Simulation summary

DFT-r2SCAN gives AlZr3 (space group Pm-3n, #223) a calculated band gap of 0.00 eV. Measurements on AlZr3 (Pm-3m) find a band gap of 0 eV (a metal, no gap).
DFT-HSE06 gives antifluorite Rb2S (space group Fm-3m) a calculated band gap of 2.97 eV.
GW (G0W0 from HSE06) predicts that ZnInGeAs3 (space group Cm) has a calculated band gap of 0.42 eV.
r2SCAN+rVV10 gives Y8NTe3S3 (space group R-3m) a calculated band gap of 0.00 eV.
DFT-r2SCAN gives FeGa2Ir4Zn (space group P4/mmm, #123) a calculated band gap of 0.00 eV.
DFT-HSE06 predicts that AgSn2Sr3 (space group Pnma, #62) has a calculated band gap of 0.00 eV.
DFT-HSE06 predicts that Cl6CoRbV (space group C2, #5) has a calculated band gap of 2.95 eV.
DFT-HSE06 gives YbHgSn (space group P63mc) a calculated band gap of 0.00 eV.
DFT-HSE06 predicts that As2BaSr (space group Cm, #8) has a calculated band gap of 0.29 eV.
DFT-HSE06 gives C17H18O4S (space group P2_1, #4) a calculated band gap of 4.48 eV.
DFT-HSE06 predicts that Br3IRb2 (space group P4_2/nmc, #137) has a calculated band gap of 2.19 eV.
DFT-HSE06 predicts that CsK(BF4)2 (space group R-3m) has a calculated band gap of 10.38 eV.
DFT-HSE06 predicts that F4H2Pb (space group Fddd, #70) has a calculated band gap of 6.70 eV.
DFT-HSE06 predicts that C16H12O2S (space group P-1, #2) has a calculated band gap of 3.45 eV.
r2SCAN+U+rVV10 predicts that In2TiCl5 (space group Cm) has a calculated band gap of 1.65 eV.
DFT-HSE06 predicts that Ba(ClO3)2·H2O (space group C2/c, #15) has a calculated band gap of 7.10 eV.
DFT-HSE06 predicts that CuSScSe (space group C2/m, #12) has a calculated band gap of 1.68 eV.
DFT-r2SCAN gives ScRh2Cu (space group P4/mmm) a calculated band gap of 0.00 eV.
DFT-r2SCAN gives IrNi3Y4 (space group Pmm2, #25) a calculated band gap of 0.00 eV.
DFT-HSE06 gives BaBr8In2Pa (space group P2/m, #10) a calculated band gap of 2.96 eV.
r2SCAN+U gives NiRhCm2O6 (space group P2_1/c, #14) a calculated band gap of 0.00 eV.
DFT-HSE06 predicts that CsAlH2 (space group Cmcm) has a calculated band gap of 1.39 eV.
DFT-r2SCAN predicts that GeNi6Sn (space group P4/mmm, #123) has a calculated band gap of 0.00 eV.
DFT-r2SCAN predicts that Ba6MgAg2 (space group Immm) has a calculated band gap of 0.00 eV.